Simulation summary

With r2SCAN+rVV10, we obtain for In on the Sn site in ScFe2SnO6 in R3 (1 in 4) (remark: doubtful: it includes the strain energy of another functional's geometry) a substitution energy E_sub of -0.71 eV. Calculations on Co on the Ga site (site 2 of 2) in monoclinic Ga2Se3 (1 in 12) with HSE06 (remark: doubtful: it includes the strain energy of another functional's geometry) yield a substitution energy E_sub of 1.04 eV. With optB86b-vdW, we obtain for Ti substituting for Y (9-fold site) in Y2I3 in C2/m (1 in 12) (remark: doubtful: it includes the strain energy of another functional's geometry) a substitution energy E_sub of 1.65 eV. Calculations on Lu substituting for La in CsLaSTe in R3m (1 in 13) with PBEsol yield a substitution energy E_sub of 0.60 eV. With r2SCAN+D3(BJ), we obtain for Cl substituting for Br in a sheet of Sr2SeBr2 (1 in 14) a substitution energy E_sub of -0.40 eV. With PBEsol, we obtain for a substitutional Ir atom in Si-III (1 in 64) (remark: doubtful) a substitution energy E_sub of -0.50 eV. With r2SCAN+SOC, we obtain for Hg on the Ga site in ordered YZn2Ga0.5Al1.5 in P-4m2 (1 in 4) (remark: doubtful: it includes the strain energy of another functional's geometry) a substitution energy E_sub of 0.28 eV. With BEEF-vdW, we obtain for Sn on the Ga site in Y2CuGa in P4/mmm (1 in 8) (remark: doubtful: it includes the strain energy of another functional's geometry) a substitution energy E_sub of -0.03 eV. With PBEsol, we obtain for Nb on the Hf site (site 2 of 2) in Hf4GaSnN2 in P-6m2 (1 in 16) a substitution energy E_sub of 0.83 eV. With r2SCAN+SOC, we obtain for Zn substituting for Al (14-fold site) in IrCuAl2 in Cmme (1 in 24) (remark: doubtful: it includes the strain energy of another functional's geometry) a substitution energy E_sub of 0.55 eV. Calculations on Hf on the Ta site (next to 4 Ta and 4 W) in Ta4W3 in R-3m (1 in 16) with PBEsol yield a substitution energy E_sub of 0.59 eV. With HSE06, we obtain for S on the As site in Ca4NAsTe in Cmcm (1 in 4) a substitution energy E_sub of -0.08 eV. With PBEsol, we obtain for Pb on the Sn site (next to 3 Ge and 1 Si) in ordered Sn0.125Ge0.4375Si0.4375 in Pm (1 in 4) a substitution energy E_sub of 0.72 eV. Calculations on Cs on the K site (10-fold site) in K5PdO2Br in P4/mmm (1 in 20) with r2SCAN+rVV10 yield a substitution energy E_sub of 0.10 eV. Calculations on Te on the Br site (site 2 of 2) in CaH2PbO2Br2 in Cm (1 in 8) with HSE06 (remark: doubtful: it includes the strain energy of another functional's geometry) yield a substitution energy E_sub of 2.98 eV. Calculations on Mg on the Zn site in RbLiZnO2 in C2/m (1 in 6) with PBEsol yield a substitution energy E_sub of -2.02 eV.